Calculated properties

subsurface Cl interstitial in CoSi(100) (Co/Si termination), 1.3 Cl atoms/nm², lowest-energy site 2.15–4.3 Å below the surface
functional: rev-vdW-DF2
remark: metastable, as a structure with a displaced host atom lies over 1 eV lower
ν_min(Cl) (lowest of 3 modes, fixed host): 311 cm^-1
ν_mid(Cl) (middle of 3 modes, fixed host): 378 cm^-1
Cl vibrational frequency (highest of three modes, frozen lattice): 481 cm^-1

ZrSiO4 (zirconium silicate) (I4_1/amd, no. 141), complex of oxygen-site fluorine and oxygen-site nitrogen, charge -1, spin 1/2, about Cs symmetry, nucleus: Zr with 7 O at 2.15 to 2.32 Å and 1 F at 2.26 Å, with the most spin
functional: PBEsol on HSE06 geometries
remark: not checked against measurements; this charge is never the stable one
CQ(⁹¹Zr): -33.2 MHz

Ni_i in amorphous Ta3N5, q = +1, midgap Fermi level, mean over the most stable site in each supercell
functional: HSE06 on r2SCAN geometries
remark: not checked against measurements; a learned potential made the glass
solution energy (atomic Ni reference): -4.20 eV

A-type lanthana, lanthanum-site germanium, total magnetic moment 0 μB for q = +1 and 1 μB for q = 0
functional: HISS
remark: one charge is never the lowest (negative U); the host also self-traps holes; such values missed their lab check
Eem for hole capture at q = 0 (vertical, if radiative): 2.57 eV

quartz (silica) (P3_221, no. 154), complex of silicon-site arsenic and silicon-site tin, charge 0, spin 1/2, about C1 symmetry, nucleus: Sn with 4 O at 1.90 to 1.93 Å, part of the defect, 3.25 Å from the atom with the most spin
functional: DD-PBE0 on HSE06 geometries
remark: this charge is never the stable one
spin-up minus spin-down electron count in the atom's Voronoi cell: 0.000 electrons

gas-phase ligand-exchange reaction BBr3 + TiCl4 → BBr2Cl + TiBrCl3
functional: PBE0-D3(BJ)//ωB97X-D3(BJ)
remark: not checked against measurements
relative enthalpy ΔH of the singlet TS in step 1 of 2 at 298 K (separated reactants as zero): 28.5 kJ/mol

elementary step SiH3CH3* → SiH2CH3* + H* on tetragonal WSi2(112) (Si termination) with N(CH3)2 pre-adsorbed at 4.0 per nm², supercell area of 1.24 nm²
functional: RPBE//rev-vdW-DF2
remark: the reactant is unbound in this method, so this means little
energy barrier for the surface reaction from the adsorbed initial state: 1.64 eV

(111) surface of germanium with one H atop every top-layer Ge atom, etch step (*Ge)SiH2Cl + H(g) → *Ge• + SiH3Cl(g) (H• breaking the last Si-Ge back bond, from the Si side), 1.25 nm² supercell
functional: RPBE//r2SCAN+rVV10
remark: not checked against measurements
initial-state adsorption energy E_ads (negative values indicate binding): 0.04 eV
reaction energy from the separated reactants to the separated products: -1.60 eV
reaction energy before product desorption, relative to the separated reactants: -1.46 eV
energy of the desorbed gaseous product relative to its adsorbed state: -0.14 eV